First-principles data

a Zn vacancy with added H near the interface of amorphous Al2O3 on ZnO(11-20), 2.3 Å into the ZnO from interface 1 by TASK (remark: one site in one model; the same calculation in HSE06 missed its lab check) → (0/-1) charge transition level above the VBM of ZnO 0.09 eV